* LiScAuAl (F-43m): rev-vdW-DF2 elastic stiffness c44 86.02 GPa, VRH Poisson's ratio 0.244, longitudinal sound velocity vl (polycrystalline) 4.968 km/s, S-wave velocity of the polycrystalline material 2.889 km/s, θD from the mean sound velocity 375.7 K
* Ir5CuAl4 (P4/mmm): PET-OMat-S (machine-learned potential) elastic stiffness c44 124.4 GPa, VRH Poisson's ratio 0.280, longitudinal sound velocity vl (polycrystalline) 5.221 km/s, S-wave velocity of the polycrystalline material 2.885 km/s, θD from the mean sound velocity 400.8 K
* Ti4GeC2P (P-6m2): PBEsol elastic stiffness c44 153.2 GPa, VRH Poisson's ratio 0.217, longitudinal sound velocity vl (polycrystalline) 8.144 km/s, S-wave velocity of the polycrystalline material 4.894 km/s, θD from the mean sound velocity 691.8 K
* CaTc2O8 (P-3m1): PET-OMat-S+D3(BJ) (machine-learned potential) elastic stiffness c44 26.02 GPa, VRH Poisson's ratio 0.205
* rutile-type zirconium(IV) oxide: r2SCAN elastic stiffness c44 99.76 GPa, highest Γ-point phonon frequency of the simulation cell 778.9 1/cm, VRH Poisson's ratio 0.299 [measured: ZrO2 (monoclinic, P21/c): Poisson's ratio 0.3 (ceramic)]
* Ca3Mg2Cu2P4 (P-3m1): MACE-MPA-0 (machine-learned potential) elastic stiffness c44 45.22 GPa, VRH Poisson's ratio 0.229, longitudinal sound velocity vl (polycrystalline) 6.320 km/s, S-wave velocity of the polycrystalline material 3.748 km/s, θD from the mean sound velocity 457.1 K
* MoPt2Co (P4/mmm): HSE06 (remark: doubtful: differences from other cells or methods may come from unequal k-meshes, smearings or other settings) elastic stiffness c44 117.1 GPa
* ordered Hf0.5Ti0.5Al3 (P4/mmm): MACE-MPA-0 (machine-learned potential) elastic stiffness c44 80.48 GPa, VRH Poisson's ratio 0.262, longitudinal sound velocity vl (polycrystalline) 6.426 km/s, S-wave velocity of the polycrystalline material 3.652 km/s, θD from the mean sound velocity 477.3 K
* CaFeMnP2 (I-4m2): MACE-MPA-0 (machine-learned potential) (remark: doubtful: it relaxed to a cell whose proportions differ from the given one's by over 8%) elastic stiffness c44 81.84 GPa, VRH Poisson's ratio 0.194, longitudinal sound velocity vl (polycrystalline) 6.394 km/s, S-wave velocity of the polycrystalline material 3.938 km/s, θD from the mean sound velocity 526.6 K
* KFeO6Cl (P312): PBEsol elastic stiffness c44 15.94 GPa, maximum site-projected spin moment 1.568 μB, VRH Poisson's ratio 0.285, longitudinal sound velocity vl (polycrystalline) 5.908 km/s, S-wave velocity of the polycrystalline material 3.242 km/s, θD from the mean sound velocity 461.0 K
* BaMn2NAs (I4mm): SevenNet-0 (machine-learned potential) elastic stiffness c44 13.03 GPa, VRH Poisson's ratio 0.350, longitudinal sound velocity vl (polycrystalline) 4.146 km/s, S-wave velocity of the polycrystalline material 1.993 km/s, θD from the mean sound velocity 259.1 K
* ordered Cs0.5K0.5LaO2 (P-6m2): PET-OMat-S+D3(BJ) (machine-learned potential) elastic stiffness c44 16.56 GPa, VRH Poisson's ratio 0.299, longitudinal sound velocity vl (polycrystalline) 4.494 km/s, S-wave velocity of the polycrystalline material 2.408 km/s, θD from the mean sound velocity 296.4 K
* AgBa2TlI6 (R3): PET-MAD-S 1.6 (machine-learned potential) elastic stiffness c44 6.21 GPa, VRH Poisson's ratio 0.397, longitudinal sound velocity vl (polycrystalline) 2.134 km/s, S-wave velocity of the polycrystalline material 0.881 km/s, θD from the mean sound velocity 82.61 K
* V3TiC2Ge2 (P3m1): PBEsol elastic stiffness c44 158.7 GPa, VRH Poisson's ratio 0.267, longitudinal sound velocity vl (polycrystalline) 7.198 km/s, S-wave velocity of the polycrystalline material 4.058 km/s, θD from the mean sound velocity 589.3 K
* K2AgCuTe2 (P-6m2): PET-MAD-S 1.6+D3(BJ) (machine-learned potential) elastic stiffness c44 15.32 GPa, VRH Poisson's ratio 0.239, longitudinal sound velocity vl (polycrystalline) 3.386 km/s, S-wave velocity of the polycrystalline material 1.983 km/s, θD from the mean sound velocity 212.1 K
* ordered In0.6Ga0.4P (I-4m2): PET-OMAD-S (machine-learned potential) elastic stiffness c44 44.70 GPa, VRH Poisson's ratio 0.288, Vickers hardness HV from an empirical formula 5.185 GPa, longitudinal sound velocity vl (polycrystalline) 5.022 km/s, S-wave velocity of the polycrystalline material 2.741 km/s, θD from the mean sound velocity 319.1 K
* TiSi2C3 (P3m1): PET-OMat-S (machine-learned potential) elastic stiffness c44 40.86 GPa, VRH Poisson's ratio 0.299
* PdZn5 (P-62m): SevenNet-0 (machine-learned potential) (remark: doubtful: it relaxed to a cell whose proportions differ from the given one's by over 8%) elastic stiffness c44 9.91 GPa, VRH Poisson's ratio 0.432, longitudinal sound velocity vl (polycrystalline) 3.560 km/s, S-wave velocity of the polycrystalline material 1.232 km/s, θD from the mean sound velocity 170.1 K
* RbKAg2Se2 (P4mm): PET-MAD-S 1.6 (machine-learned potential) elastic stiffness c44 11.54 GPa, VRH Poisson's ratio 0.291, longitudinal sound velocity vl (polycrystalline) 3.009 km/s, S-wave velocity of the polycrystalline material 1.634 km/s, θD from the mean sound velocity 180.1 K
* Mo2Ag2Cu (I4mm): PET-OMat-S (machine-learned potential) elastic stiffness c44 77.16 GPa, VRH Poisson's ratio 0.360, longitudinal sound velocity vl (polycrystalline) 4.672 km/s, S-wave velocity of the polycrystalline material 2.182 km/s, θD from the mean sound velocity 293.3 K
* BeCu2SiS4 (I-42m): PET-OMAD-S (machine-learned potential) elastic stiffness c44 62.89 GPa, VRH Poisson's ratio 0.295, longitudinal sound velocity vl (polycrystalline) 6.384 km/s, S-wave velocity of the polycrystalline material 3.442 km/s, θD from the mean sound velocity 451.6 K
* ordered Cd0.25Hg0.25Zn0.5S (R3m): PET-MAD-S 1.6+D3(BJ) (machine-learned potential) elastic stiffness c44 16.02 GPa, VRH Poisson's ratio 0.363, longitudinal sound velocity vl (polycrystalline) 4.173 km/s, S-wave velocity of the polycrystalline material 1.935 km/s, θD from the mean sound velocity 231.0 K
* Ba2BO3Cl (P-3m1): MACE-MPA-0 (machine-learned potential) elastic stiffness c44 14.08 GPa, highest Γ-point phonon frequency of the simulation cell 1165 1/cm, VRH Poisson's ratio 0.299, longitudinal sound velocity vl (polycrystalline) 4.087 km/s, S-wave velocity of the polycrystalline material 2.189 km/s, θD from the mean sound velocity 264.9 K
* RbNa2BN2 (I4/mmm): PET-OMAD-S (machine-learned potential) elastic stiffness c44 11.11 GPa, VRH Poisson's ratio 0.317, longitudinal sound velocity vl (polycrystalline) 4.695 km/s, S-wave velocity of the polycrystalline material 2.432 km/s, θD from the mean sound velocity 323.6 K